KMgCdInSe2S2 [C2]; HSE06; formation energy per atom -1.00 eV per atom
D019 WCo$_{3}$ [P6$_{3}$/mmc, #194], (0001) plane strained biaxially by -1%; r2SCAN+rVV10; net magnetic moment μ 0.42 μB/atom
Be2 Ge1 P4 Si1 [I-4, #82]; r2SCAN; formation energy per atom -0.40 eV per atom
Ti8Fe3Ni [P422]; PET-OMat-S (machine-learned potential); elastic stiffness c44 21.22 GPa; Poisson's ratio ν$_{H}$ in the Hill approximation 0.453